First-principles data

At the r²SCAN level, YPd4Cu3 [P4/mmm] shows an EFG V_zz (Y) of -1.24 ×10²¹ V/m², a η_Q(Y) of 0.00, an EFG V_zz (Pd) of 6.27 ×10²¹ V/m², a η_Q(Pd) of 0.88, an absolute value of the nuclear quadrupole coupling constant of palladium of 100 MHz and a highest nuclear quadrupole resonance frequency of palladium of 27.0 MHz.